First-principles data

r2SCAN gives Sn3ZrSc5 (No. 193) a site moments (Zr) of 0.20 μB and a site moments (Sn) of -0.07 μB.
r2SCAN predicts that SnRh4Mn3 (No. 139) has a bulk modulus of 176 GPa.
HSE06 gives Fr2MnF5 (P4/mmm) a sizes of the largest moments within atomic spheres (Mn) of 3.30 μB.
r2SCAN predicts that PtAc2N2 (No. 139) has an energy of formation of -1.3 eV/atom.
r2SCAN+rVV10 shifted to the HSE06 gap predicts that C20H28Cu3N4O16 (No. 2) has a refractive index at long wavelengths of 1.63, an electronic permittivity of 2.65, a refractive index at 589 nm of 1.65, a birefringence at long wavelengths of 0.163, a birefringence at 589 nm of 0.177 and a Abbe number of 38.
r2SCAN predicts that In3CuLa6 (No. 58) has a plasma frequency of 1.46 eV, a rms Fermi velocity of 2.06 ×10⁵ m/s, a resistivity times mean free path of 52.1 ×10⁻¹⁶ Ω m², a lowest plasma frequency of 1.36 eV, a highest plasma frequency of 1.57 eV and a resistivity times mean free path along best axis of 44.1 ×10⁻¹⁶ Ω m².
r2SCAN+rVV10 predicts that PuNa3Sb2Te6 (No. 12) has a theoretical least direct gap of 0.76 eV and a theoretical band gap with spin-orbit coupling of 0.74 eV.
r2SCAN predicts that W14VTa (No. 65) has an interband ε2 (3 eV) of 20 and an interband ε2 (5 eV) of 22.
HSE06 predicts that TlBr3 (No. 12) has a theoretical least direct gap of 2.44 eV, a theoretical band gap with spin-orbit coupling of 2.25 eV and a theoretical least direct gap with spin-orbit coupling of 2.34 eV.
r2SCAN shifted to the HSE06 gap gives Ca2Na2F7 (No. 115) an onset of direct absorption at 10 per μm of 2.09 eV and an efficiency of an ideal solar cell 0.5 μm thick by direct absorption of 27.0 %.
r2SCAN+rVV10 predicts that C16H16NO2Ru (No. 2) has a mean Bader basin volume (N) of 16.0 Å³, a mean Bader basin volume (H) of 6.4 Å³, a mean Bader basin volume (Ru) of 14.6 Å³, a mean Bader basin volume (C) of 9.8 Å³ and a mean Bader basin volume (O) of 18.8 Å³.
r2SCAN+rVV10 shifted to the HSE06 gap gives SrBi2S4 (R-3m) a theoretical onset above band gap of 0.40 eV, an onset of direct absorption at 10 per μm of 2.83 eV, a direct absorption at 589 nm of 0.60 per μm and an efficiency of an ideal solar cell 0.5 μm thick by direct absorption of 15.9 %.
r2SCAN predicts that Pd9Hf5P7 (No. 38) has a resistivity times mean free path along worst axis of 104 ×10⁻¹⁶ Ω m².
r2SCAN+rVV10 predicts that Sn3Br5F (C2/m) has a theoretical least direct gap of 2.26 eV and a theoretical band gap with spin-orbit coupling of 2.00 eV.
r2SCAN+rVV10 shifted to the HSE06 gap gives C12H12Cl3N2Sb (No. 2) a refractive index at long wavelengths of 1.85, an electronic permittivity of 3.43, a refractive index at 589 nm of 1.90, a birefringence at long wavelengths of 0.219, a birefringence at 589 nm of 0.243 and a Abbe number of 22.
r2SCAN gives YMg3Ni8 (R3m) a bulk modulus of 135 GPa.
r2SCAN gives Rh3U3Sb4 (No. 220) a band centre from the Fermi level (filled shells, Sb 5s) of -9.63 eV, an electrons per atom (filled shells, Sb 5p) of 3.2 and a band centre from the Fermi level (filled shells, Sb 5p) of -3.05 eV.
r2SCAN gives Mg3Ni4In (P4/mmm) a unscreened plasma energy of free electrons of 5.72 eV, a least unscreened plasma energy over polarisations of 5.51 eV, a lowest plasmon of 14.03 eV, a plasmonic quality −ε1/ε2 at 633 nm of 0.55, a sunlight absorbed by an opaque piece of 37 % and a daylight through a 10 nm film of 40 %.
r2SCAN gives Al5PdSc6 (No. 65) a volume of 19 Å³/atom.
r2SCAN predicts that Zn6Cu2Mn (No. 12) has a largest spin moment within a sphere of 3.70 μB.
r2SCAN gives TlInCr2O8·2H2O (No. 12) a nearest neighbours (O–H) of 0.98 Å, a nearest neighbours (Cr–O) of 1.61 Å, a nearest neighbours (In–O) of 2.13 Å and a nearest neighbours (Tl–O) of 2.78 Å.
r2SCAN+rVV10 gives ScBa3As3 (No. 14) a bulk modulus of 35 GPa.
r2SCAN gives Al2PtIrFe2Ti2 (No. 115) an electrons per atom (filled shells, Ti 3d) of 2.9, a band centre from the Fermi level (filled shells, Ti 3d) of -2.64 eV, an electrons per atom (filled shells, Fe 3d) of 7.0, a band centre from the Fermi level (filled shells, Fe 3d) of -1.58 eV, an electrons per atom (filled shells, Ir 5d) of 8.0 and a band centre from the Fermi level (filled shells, Ir 5d) of -3.77 eV.
r2SCAN+rVV10 gives Rb4Np3PuSe8 (R-3m) a magnetisation of 0.39 T.
r2SCAN gives Pd4PtZn5 (P4/mmm) a reflectance (450 nm) of 49 %, a reflectance (550 nm) of 56 %, a reflectance (633 nm) of 61 % and a reflectance (650 nm) of 62 %.
r2SCAN gives Ba2Pt4In3 (Cmce) a states at the Fermi level per eV per atom of its element (Ba 5d) of 0.36, a states at the Fermi level per eV per atom of its element (Pt 5d) of 0.23, a states at the Fermi level per eV per atom of its element (In 5s) of 0.072 and a states at the Fermi level per eV per atom of its element (In 5p) of 0.40.
r2SCAN+rVV10 gives CdHfBr6 (P-31c) a volume of 31 Å³/atom.
r2SCAN gives SnRh4Ti3 (No. 51) a states at Fermi level with spin-orbit coupling of 0.67 per eV per atom.
r2SCAN+U+rVV10 gives MnCsI3 (No. 194) a distance to the next valence band of its spin of 0.00 eV.
r2SCAN predicts that Zr6NiCl15 (No. 229) has a magnetisation of 0.021 T and a spin polarisation at Fermi level of 92 %.
r2SCAN predicts that MnTi6Ge2 (No. 189) has a states at the Fermi level of 0.77 per eV per atom.
HSE06 predicts that BeNa2GeSe4 (No. 82) has a theoretical band gap of 3.0 eV.